Formula & Symmetry & Method & Result \\
\hline
Ag$_{2}$TeO$_{4}$ (silver tellurate) & Pbam, #55 & DFT (r2SCAN) & interband contribution to ε$_{2}$ at 0.5 eV 0.44; interband contribution to ε$_{2}$ at 0.75 eV 0.63; interband contribution to ε$_{2}$ at 1 eV 1.5; interband contribution to ε$_{2}$ at 1.25 eV 1.6; interband contribution to ε$_{2}$ at 1.5 eV 1.6; interband contribution to ε$_{2}$ at 2 eV 2.0 \\
Mg$_{5}$ZnIn$_{6}$ & Immm, #71 & DFT (r2SCAN) & interband contribution to ε$_{2}$ at 3 eV 6.0; interband contribution to ε$_{2}$ at 5 eV 1.1 \\
HgInCl & I4/mmm, #139 & r2SCAN+rVV10 & interband contribution to ε$_{2}$ at 3 eV 16; interband contribution to ε$_{2}$ at 5 eV 4.4 \\
Ba$_{2}$Sr$_{4}$As$_{3}$F$_{2}$ & I4/mmm, #139 & r2SCAN+rVV10 & interband contribution to ε$_{2}$ at 0.5 eV 2.0; interband contribution to ε$_{2}$ at 0.75 eV 1.2; interband contribution to ε$_{2}$ at 1 eV 2.7; interband contribution to ε$_{2}$ at 1.25 eV 4.0; interband contribution to ε$_{2}$ at 1.5 eV 2.8; interband contribution to ε$_{2}$ at 2 eV 2.4 \\
Mg$_{5}$AgSn$_{4}$ & P4/mmm, #123 & DFT (r2SCAN) & interband contribution to ε$_{2}$ at 0.5 eV 94; interband contribution to ε$_{2}$ at 0.75 eV 39; interband contribution to ε$_{2}$ at 1 eV 22; interband contribution to ε$_{2}$ at 1.25 eV 27; interband contribution to ε$_{2}$ at 1.5 eV 25; interband contribution to ε$_{2}$ at 2 eV 16 \\
Zr$_{3}$Ag$_{4}$Zn$_{2}$ & Cccm, #66 & DFT (r2SCAN) & interband contribution to ε$_{2}$ at 0.5 eV 27; interband contribution to ε$_{2}$ at 0.75 eV 32; interband contribution to ε$_{2}$ at 1 eV 38; interband contribution to ε$_{2}$ at 1.25 eV 42; interband contribution to ε$_{2}$ at 1.5 eV 48; interband contribution to ε$_{2}$ at 2 eV 33 \\
Y$_{2}$Pd$_{3}$Au$_{4}$ & C2/m, #12 & DFT (r2SCAN) & interband contribution to ε$_{2}$ at 0.5 eV 52; interband contribution to ε$_{2}$ at 0.75 eV 36; interband contribution to ε$_{2}$ at 1 eV 30; interband contribution to ε$_{2}$ at 1.25 eV 24; interband contribution to ε$_{2}$ at 1.5 eV 16; interband contribution to ε$_{2}$ at 2 eV 14 \\
ErIrSn & P$\bar{6}$2m, #189 & DFT (r2SCAN) & interband contribution to ε$_{2}$ at 0.5 eV 60; interband contribution to ε$_{2}$ at 0.75 eV 26; interband contribution to ε$_{2}$ at 1 eV 16; interband contribution to ε$_{2}$ at 1.25 eV 15; interband contribution to ε$_{2}$ at 1.5 eV 15; interband contribution to ε$_{2}$ at 2 eV 12 \\
PaHIBr & R3m, #160 & r2SCAN+rVV10 & interband contribution to ε$_{2}$ at 3 eV 0.50; interband contribution to ε$_{2}$ at 5 eV 4.2 \\
Ru2ZrSi & Cmcm & DFT (r2SCAN) & interband contribution to ε$_{2}$ at 3 eV 19; interband contribution to ε$_{2}$ at 5 eV 12 \\
ScPd$_{4}$ & Imma, #74 & DFT (r2SCAN) & interband contribution to ε$_{2}$ at 3 eV 17; interband contribution to ε$_{2}$ at 5 eV 6.7 \\
TaNiPd$_{2}$ & Pmmn, #59 & DFT (r2SCAN) & interband contribution to ε$_{2}$ at 3 eV 24; interband contribution to ε$_{2}$ at 5 eV 9.6 \\